tetragonal ordered Mg0.6Hg0.4Se(001) surface in #119, outermost layer half a layer of Hg, subsurface Se and Mg, from the bulk band edges
functional: DFT-HSE06
electron affinity: 4.57 eV

rhombohedral ordered Cd0.8Zn0.2Se in #160, dysprosium-for-cadmium substitution (Dy_Cd), site 3a at 0 0 0
functional: DFT-HSE06
remark: 4f levels left out
transition level above valence band (+1/0): 1.55 eV
transition level below conduction band (+1/0): 0.02 eV

hexagonal N1 Ti2 Zn1(10-10) surface in #194, outermost layer Ti2Zn, subsurface Ti2Zn
functional: DFT-r2SCAN
work function: 3.87 eV

monoclinic Ba(ClO3)2·H2O in #15, nitrogen-for-oxygen substitution (N_O), site 8f at 0.12 0.36 0.12, in equilibrium with the phases into which the crystal would decompose
functional: r2SCAN with HSE06 band edges
formation energy with Fermi level at valence band top (charge +1): 4.80 eV
formation energy with Fermi level at valence band top (charge 0): 6.05 eV
formation energy with Fermi level at valence band top (charge -1): 8.95 eV

monoclinic O4 P1 Sb1(010) surface in #11, outermost layer O, subsurface SbPO2, from the bulk band edges
functional: r2SCAN+rVV10
electron affinity: 3.70 eV

tetragonal Co3 Ga2 Zn1(100) surface in #123, outermost layer half a layer of ZnGa2, subsurface 3 Co
functional: DFT-r2SCAN
outer atoms move out from slab middle (Zn): -0.08 Å
outer atoms move out from slab middle (Ga): -0.14 Å

monoclinic Ga4 O15 Sr6 Y2 in #5, magnesium-for-gallium substitution (Mg_Ga), site 4c at 0.19 0.07 0.76
functional: r2SCAN with HSE06 band edges
transition level above valence band (+2/+1): 0.81 eV
transition level below conduction band (+2/+1): 4.42 eV
transition level above valence band (+1/0): 0.82 eV
transition level below conduction band (+1/0): 4.41 eV
transition level above valence band (0/-1): 1.04 eV
transition level below conduction band (0/-1): 4.19 eV

orthorhombic Al3 La1 Ni2(110) surface in #63, outermost layer half a layer of Al, subsurface La
functional: DFT-r2SCAN
work function: 2.86 eV

gamma-GaSe in #160
functional: r2SCAN+rVV10
energy above hull: 0.0 meV/atom
cohesive energy: 3.54 eV/atom
density: 5.04 g/cm³
measured: GaSe (phase not stated): density 5.03 g/cm³ (298 K)

4H-SiC in #186, nitrogen-fluorine pair (N_C–F_i)
functional: DFT-r2SCAN
binding energy (positive if they attract) (N_C(+1) + F_i(+1) → N_C–F_i(+2)): -0.15 eV
binding energy (positive if they attract) (N_C(+1) + F_i(-1) → N_C–F_i(0)): 0.89 eV

BaNi2S4 in P21/m, (010) surface, ending in half a plane of NiS2 over BaNiS2
functional: DFT-r2SCAN
outer atoms move out from slab middle (S): 0.02 Å
outer atoms move out from slab middle (Ni): -0.36 Å

rhombohedral Cu3 Nb1 S3 Se1(10-11) surface in #160, outermost layer half a layer of Cu, subsurface 2 S, from the bulk band edges
functional: DFT-r2SCAN
ionization energy: 4.74 eV

CoSbS3 in Pnma, S on Sb's site, in the growth that favours it most
functional: r2SCAN with HSE06 band edges
remark: further charges may be stable
formation energy with Fermi level in mid gap: 1.36 eV

monoclinic Ca1 Se6 Y5(001) surface in #12, outermost layer half a layer of CaY2, subsurface 3 Se
functional: DFT-r2SCAN
outer atoms move out from slab middle (Y): -0.25 Å
outer atoms move out from slab middle (Ca): -0.03 Å

tetragonal Ag2 Al1 In1 Se4 in #82, selenium vacancy defect (Vac_Se)
functional: DD-RSH-CAM
transition level above valence band (+2/0): 0.94 eV
transition level below conduction band (+2/0): 1.17 eV
transition level above valence band (0/-1): 1.99 eV
transition level below conduction band (0/-1): 0.11 eV

zinc-blende InP, nitrogen-vacancy pair (N_P–Vac_In)
functional: DFT-HSE06
remark: N_P–v_In can rearrange into a lower defect
net spin moment (charge -2): 1 μB
net spin moment (charge -3): 0 μB